Simulation summary

We ran DFT (PBEsol) on Nb4Co4SiGe3 (P-43m) and found that its heat of formation is -0.6 eV per atom.

We ran r²SCAN+rVV10 on a (100)-oriented surface of zinc metasilicate (ZnSiO₃) (Pnma) (slab thickness = 9.8 Å) and found that its computed minimum vertical band gap is 3.197 eV.